DFT results

Calculations on O interstitial in amorphous In-Ga-Zn-O (In:Ga:Zn = 1:2:1) (at a site where it rests at charge 0 as a peroxide ion, with O bonded to Zn at 2.08 Å, Ga at 2.17 Å, In at 2.22 Å, and O bonded to Ga at 2.12 Å, In at 2.18 Å, Fermi level at the conduction band minimum, against ½O2) with DD-PBE0 (remark: a learned potential made the glass; not checked against measurements, and a related check on crystals missed; a single hole may be bound too weakly; one site in one model; a lower form of another sort isn't counted) yield a defect formation energy E^f[X^q] for q = -1 of 0.05 eV.

With ωB97M-V//ωB97X-D3(BJ), we obtain for the reaction MoOCl4(g) + Si2Cl6(g) → MoO(SiCl3)Cl3(g) + SiCl4(g) (remark: not checked against measurements) an enthalpy of reaction at 298 K of -68.7 kJ mol⁻¹, a ΔrG(100 °C, 1 bar) of -68.3 kJ mol⁻¹, a ΔrG(200 °C, 1 bar) of -68.5 kJ mol⁻¹, a ΔrG(300 °C, 1 bar) of -68.9 kJ mol⁻¹ and a ΔrG(400 °C, 1 bar) of -69.3 kJ mol⁻¹.

With rev-vdW-DF2, we obtain for the reaction Mo(PhEt)2(g) + 32 N2O(g) → Mo(s) + 16 CO2(g) + 10 H2(g) + 32 N2(g) (PhEt: ethylbenzene) (remark: this method missed its lab check, putting depositions too far uphill) a reaction energy from total electronic energies of -71.08 eV, a Gibbs free energy of reaction at 200 °C and 1 bar partial pressure of each gas of -91.09 eV, a Gibbs free energy of reaction at 300 °C and 1 bar partial pressure of each gas of -94.59 eV and a Gibbs free energy of reaction at 400 °C and 1 bar partial pressure of each gas of -98.18 eV.

With ωB97X-D3(BJ), we obtain for the gas-phase protolysis MoCp(CO)2(NO) + HCl → MoCl(CO)2(NO) + CpH an activation entropy ΔS‡ at 298 K and 1 bar for the singlet pathway from isolated reactants of -153.4 J/(mol K) and a ZPVE term in the enthalpy barrier for the singlet channel with respect to infinitely separated reactants of -2.9 kJ mol⁻¹.